Crystal & System & Method & Remark & Result \\
\hline
clean (0001) surface of ruthenium & reaction [C5H9O2]* + Ru(tmm)(CO)3 → [C5H9O2]Ru(tmm)(CO)2* + CO (Ru(tmm)(CO)3 = tricarbonyl(trimethylenemethane)ruthenium) at a full inhibitor layer of pivalic acid (bound by tBuCOOH → C5H9O2* + ½ H2; 3.8 per nm²), surface cell area 1.57 nm², p = 10 Pa & transition-state theory on rev-vdW-DF2//r²SCAN+rVV10 & not checked against measurements; from a constrained structure, not a true saddle; the final products' energy is unknown; with estimated vibrations & log10 of the site-normalized net reaction rate in s⁻¹ at 150 °C, with competing channels neglected -38.2; log10 of the site-normalized net reaction rate in s⁻¹ at 250 °C, with competing channels neglected -31.1; log10 of the site-normalized net reaction rate in s⁻¹ at 350 °C, with competing channels neglected -26.3 \\
amorphous SiO$_2$ surface with an OH density of 4.1 nm⁻² & reaction O-H* + Ru(PhEt)(Et-chd) → O-Ru(PhEt)(Et-chd·H)* (Ru(PhEt)(Et-chd) = (1-ethyl-1,4-cyclohexadiene)(ethylbenzene)ruthenium) at a full inhibitor layer of acetic acid (bound by AcOH + OH* → C2H3O2* + H2O; 3.4 per nm²), less one molecule per cell,, surface cell area 1.45 nm², p = 10 Pa & transition-state theory on rev-vdW-DF2//r²SCAN+rVV10 & not checked against measurements; a spectator ligand has slipped on or left its metal; an unconfirmed saddle; crowded by its periodic images; one patch of a glass that a learned potential made; the product can fall back, so it assumes a further step that takes 1 s; the slab has a lower form; with estimated vibrations & log10 of the site-normalized net reaction rate in s⁻¹ at 150 °C, with competing channels neglected -21.2; log10 of the site-normalized net reaction rate in s⁻¹ at 250 °C, with competing channels neglected -20.3; log10 of the site-normalized net reaction rate in s⁻¹ at 350 °C, with competing channels neglected -19.7 \\
amorphous Ta2O5 with 4.7 OH per nm², carrying the product of Mo(CO)6 → Mo(CO)5* + CO & reaction Mo(CO)5* + H2 → Mo(CO)5(H2) (which leaves the surface), 1.27 nm² cell, gas at 10 Pa & transition-state theory on rev-vdW-DF2//r²SCAN+rVV10 & not checked against measurements; one patch of a glass that a learned potential made; the slab has a lower form & log10 of the site-normalized net reaction rate in s⁻¹ at 150 °C, with competing channels neglected -3.0; log10 of the site-normalized net reaction rate in s⁻¹ at 250 °C, with competing channels neglected -1.4; log10 of the site-normalized net reaction rate in s⁻¹ at 350 °C, with competing channels neglected -0.4; log10 of the site-normalized net reaction rate in s⁻¹ at 450 °C, with competing channels neglected 0.4 \\
amorphous TiO2 with 4.1 OH per nm² & reaction O-H* + MoO2Cl2 → O-MoO2Cl* + HCl at a full inhibitor layer of aniline (bound by aniline + OH* → C6H6N* + H2O; 2.7 per nm²), 1.46 nm² cell, gas at 10 Pa & transition-state theory on rev-vdW-DF2//r²SCAN+rVV10 & not checked against measurements; one patch of a glass that a learned potential made; with estimated vibrations & log10 of the site-normalized net reaction rate in s⁻¹ at 250 °C, with competing channels neglected 4.2; log10 of the site-normalized net reaction rate in s⁻¹ at 400 °C, with competing channels neglected 4.1; log10 of the site-normalized net reaction rate in s⁻¹ at 550 °C, with competing channels neglected 3.8 \\
model native oxide of W: a-WO$_3$, 4.1 OH nm⁻² & reaction O-H* + Hf(MeCp)2Me(OMe) → O-Hf(MeCp)2Me* + MeOH (Hf(MeCp)2Me(OMe) = methoxo(methyl)bis(methylcyclopentadienyl)hafnium), surface cell area 1.46 nm², p = 10 Pa & transition-state theory on HSE06-D3(BJ)//r²SCAN+rVV10 & r2SCAN+rVV10 missed its lab check on sticking probabilities; an upper limit; no saddle was found; one patch of a glass that a learned potential made & log10 of the site-normalized net reaction rate in s⁻¹ at 150 °C, with competing channels neglected 4.1; log10 of the site-normalized net reaction rate in s⁻¹ at 250 °C, with competing channels neglected 4.1; log10 of the site-normalized net reaction rate in s⁻¹ at 350 °C, with competing channels neglected 4.0; log10 of the site-normalized net reaction rate in s⁻¹ at 450 °C, with competing channels neglected 4.0 \\
amorphous HfO$_2$ surface with an OH density of 6.7 nm⁻² & reaction [C4H10O3P]H* + HfCp(NMe2)3 → [C4H10O3P]Hf(C5H5)(NMe2)2* + HNMe2 (HfCp(NMe2)3 = (cyclopentadienyl)tris(dimethylamido)hafnium) at a full inhibitor layer of butylphosphonic acid (bound by BuPO3H2 + OH* → PC4H10O3* + H2O; 3.3 per nm²), surface cell area 1.19 nm², p = 10 Pa & transition-state theory on rev-vdW-DF2//r²SCAN+rVV10 & not checked against measurements; from a constrained structure, not a true saddle; one patch of a glass that a learned potential made; the top may be a constrained point on the way into the layer; with estimated vibrations & log10 of the site-normalized net reaction rate in s⁻¹ at 150 °C, with competing channels neglected -2.9; log10 of the site-normalized net reaction rate in s⁻¹ at 250 °C, with competing channels neglected -3.7; log10 of the site-normalized net reaction rate in s⁻¹ at 350 °C, with competing channels neglected -4.2 \\
clean TiN(100) & reaction Ru(tmm)(CO)3 → Ru(tmm)(CO)2* + CO* (Ru(tmm)(CO)3 = tricarbonyl(trimethylenemethane)ruthenium) at a full inhibitor layer of benzenethiol (bound by PhSH → C6H5S* + ½ H2; 2.8 per nm²), less one molecule per cell,, surface cell area 1.78 nm², p = 10 Pa & transition-state theory on rev-vdW-DF2//r²SCAN+rVV10 & not checked against measurements; a spectator ligand has slipped on or left its metal; an unconfirmed saddle; its electronic state is in doubt; the product can fall back, so it assumes a further step that takes 1 s; with estimated vibrations & log10 of the site-normalized net reaction rate in s⁻¹ at 150 °C, with competing channels neglected -9.3; log10 of the site-normalized net reaction rate in s⁻¹ at 250 °C, with competing channels neglected -8.1; log10 of the site-normalized net reaction rate in s⁻¹ at 350 °C, with competing channels neglected -8.4 \\
amorphous Si3N4 with 4.3 NH2 and 4.3 NH per nm² & reaction RuO4 → RuO4* (in which the surface's Si-N bond parts) at a full inhibitor layer of hexafluoroacetylacetone (enol) (bound by Hhfac + NH2* → C5HO2F6* + NH3; 1.7 per nm²), 1.16 nm² cell, gas at 10 Pa & transition-state theory on optB88-vdW//r²SCAN+rVV10 & not checked against measurements; a structure isn't fully relaxed; from a constrained structure, not a true saddle; its edge-sharing tetrahedra may be unusually reactive; one patch of a glass that a learned potential made; the final products' energy is unknown; the slab has a lower form; with estimated vibrations & log10 of the site-normalized net reaction rate in s⁻¹ at 150 °C, with competing channels neglected -31.4; log10 of the site-normalized net reaction rate in s⁻¹ at 250 °C, with competing channels neglected -25.3; log10 of the site-normalized net reaction rate in s⁻¹ at 350 °C, with competing channels neglected -21.0 \\
silicon (100) surface, 2×1 dimer reconstruction, with one chlorine atom on each dimer atom & reaction Cl* + MoO2Cl2 → MoO2Cl3* (bound by one of its O in the place of that Cl), surface cell area 1.18 nm², p = 10 Pa & transition-state theory on rev-vdW-DF2//r²SCAN+rVV10 & this method missed its lab check on sticking probabilities; the product can fall back, so it assumes a further step that takes 1 s; with estimated vibrations & log10 of the site-normalized net reaction rate in s⁻¹ at 150 °C, with competing channels neglected -11.6; log10 of the site-normalized net reaction rate in s⁻¹ at 250 °C, with competing channels neglected -12.1; log10 of the site-normalized net reaction rate in s⁻¹ at 350 °C, with competing channels neglected -12.4; log10 of the site-normalized net reaction rate in s⁻¹ at 450 °C, with competing channels neglected -12.6 \\
clean (111) surface of copper & reaction SiH2(NEt2)2 → SiH(NEt2)2* + H* (SiH2(NEt2)2 = bis(diethylamino)silane), surface cell area 1.48 nm², p = 10 Pa & transition-state theory on optB88-vdW//r²SCAN+rVV10 & r2SCAN+rVV10 missed its lab check on sticking probabilities; assumes that the H is carried off & log10 of the site-normalized net reaction rate in s⁻¹ at 150 °C, with competing channels neglected 4.3; log10 of the site-normalized net reaction rate in s⁻¹ at 250 °C, with competing channels neglected 4.2; log10 of the site-normalized net reaction rate in s⁻¹ at 350 °C, with competing channels neglected 4.2; log10 of the site-normalized net reaction rate in s⁻¹ at 450 °C, with competing channels neglected 4.1 \\
clean (110) surface of tungsten & reaction HfCp2Cl2 → Hf(C5H5)2Cl* + Cl* (HfCp2Cl2 = dichlorobis(cyclopentadienyl)hafnium) at a full inhibitor layer of (dimethylamino)trimethylsilane (bound by SiMe3(NMe2) → SiC5H14N* + ½ H2; 2.0 per nm²), surface cell area 1.48 nm², p = 10 Pa & transition-state theory on optB88-vdW//r²SCAN+rVV10 & not checked against measurements; a product has no bond to the surface, and might desorb; its electronic state is in doubt; the inhibitors move aside, over an unknown barrier; the product can fall back, so it assumes a further step that takes 1 s; with estimated vibrations & log10 of the site-normalized net reaction rate in s⁻¹ at 150 °C, with competing channels neglected -11.4; log10 of the site-normalized net reaction rate in s⁻¹ at 250 °C, with competing channels neglected -12.1; log10 of the site-normalized net reaction rate in s⁻¹ at 350 °C, with competing channels neglected -12.5 \\
clean (110) surface of molybdenum & reaction [C5H7O2]* + Hf(NMe2)4 → NMe2* + [C5H7O2]Hf(NMe2)3* (Hf(NMe2)4 = tetrakis(dimethylamido)hafnium) at a full inhibitor layer of acetylacetone (enol) (bound by Hacac → C5H7O2* + ½ H2; 3.3 per nm²), less one molecule per cell,, surface cell area 1.54 nm², p = 10 Pa & transition-state theory on r²SCAN+rVV10 & not checked against measurements; the product can fall back, so it assumes a further step that takes 1 s; the reference layer relaxed to a lower form; with estimated vibrations & log10 of the site-normalized net reaction rate in s⁻¹ at 150 °C, with competing channels neglected -15.1; log10 of the site-normalized net reaction rate in s⁻¹ at 250 °C, with competing channels neglected -15.9; log10 of the site-normalized net reaction rate in s⁻¹ at 350 °C, with competing channels neglected -16.4 \\
amorphous Al2O3 with 7.2 OH per nm² & reaction [C2F3O2]* + Mo(CO)6 → [C2F3O2]Mo(CO)5* + CO at a full inhibitor layer of CF3COOH (bound by CF3COOH + OH* → C2O2F3* + H2O; 3.6 per nm²), less one molecule per cell,, 1.11 nm² cell, gas at 10 Pa & transition-state theory on HSE06-D3(BJ)//r²SCAN+rVV10 & not checked against measurements; one patch of a glass that a learned potential made; the slab has a lower form; with estimated vibrations & log10 of the site-normalized net reaction rate in s⁻¹ at 150 °C, with competing channels neglected -7.3; log10 of the site-normalized net reaction rate in s⁻¹ at 250 °C, with competing channels neglected -5.9; log10 of the site-normalized net reaction rate in s⁻¹ at 350 °C, with competing channels neglected -4.9 \\
amorphous MoO$_3$ slab with a surface OH density of 4.1 per nm², modeling the native oxide on molybdenum & reaction pyridine → C5H5N(H)* (in which the surface's O-H bond parts, with what it took from the surface in brackets), surface cell area 1.46 nm², p = 10 Pa & transition-state theory on optB88-vdW//r²SCAN+rVV10 & r2SCAN+rVV10 missed its lab check on sticking probabilities; no saddle was found; one patch of a glass that a learned potential made; other bonds change too; the product can fall back, so it assumes a further step that takes 1 s & log10 of the site-normalized net reaction rate in s⁻¹ at 150 °C, with competing channels neglected 4.5; log10 of the site-normalized net reaction rate in s⁻¹ at 250 °C, with competing channels neglected 3.9; log10 of the site-normalized net reaction rate in s⁻¹ at 350 °C, with competing channels neglected 1.4; log10 of the site-normalized net reaction rate in s⁻¹ at 450 °C, with competing channels neglected -0.5 \\
Cu2O(100) with 5.6 bridging OH per nm² (a model of copper's native oxide) & reaction [C4H9S]* + HfCl4 → Cl* + [C4H9S]HfCl3 at a full inhibitor layer of butanethiol (bound by BuSH + OH* → C4H9S* + H2O; 5.6 per nm²), 1.43 nm² cell, gas at 10 Pa & transition-state theory on optB88-vdW//r²SCAN+rVV10 & not checked against measurements; from a constrained structure, not a true saddle; the final products' energy is unknown; with estimated vibrations & log10 of the site-normalized net reaction rate in s⁻¹ at 150 °C, with competing channels neglected -44.2; log10 of the site-normalized net reaction rate in s⁻¹ at 250 °C, with competing channels neglected -35.8; log10 of the site-normalized net reaction rate in s⁻¹ at 350 °C, with competing channels neglected -30.1 \\